## orthorhombic Al₄P₃As [Amm2], biaxial ε∥ = -1%, (001) plane
PET-MAD-S 1.6 (machine-learned potential) results
strain energy: 1.613 meV atom⁻¹
average in-plane normal stress (+ tensile, − compressive): -1.238 GPa

## monoclinic LaLuO₃ [C2/m], -1.5% [010] uniaxial strain
PBE results
strain energy: 0.998 meV atom⁻¹
tension-positive uniaxial stress: -1.343 GPa

## Suzuki phase Li₆MgF₈, biaxial ε∥ = -1%, (110) plane
PBEsol results
strain energy: 0.787 meV atom⁻¹
average in-plane normal stress (+ tensile, − compressive): -1.363 GPa

## MoS₂, 2D sheet, +0.8% in-plane biaxial strain
GFN1-xTB (tight binding) results
strain energy: 1.342 meV atom⁻¹
average in-plane stress (tensile positive): 0.850 N/m

## zinc-blende SnSi, biaxial ε∥ = -4.5%, (111) plane
PBE+D3 results
strain energy: 51.81 meV atom⁻¹
average in-plane normal stress (+ tensile, − compressive): -7.095 GPa

## monoclinic WMo₃S₈ [Cm], +1% [001] uniaxial strain
PBE+D3(BJ) results
strain energy: 1.162 meV atom⁻¹
tension-positive uniaxial stress: 2.145 GPa

## CuPt-ordered In₂PAs, biaxial ε∥ = +3%, (0001) plane
PW91 results
strain energy: 17.05 meV atom⁻¹
average in-plane normal stress (+ tensile, − compressive): 3.057 GPa

## rhombohedral CdZn₂In₂O₆ [R3m], biaxial ε∥ = -0.8%, (112̄0) plane
SevenNet-l3i5 (machine-learned potential) results
strain energy: 0.875 meV atom⁻¹
average in-plane normal stress (+ tensile, − compressive): -1.244 GPa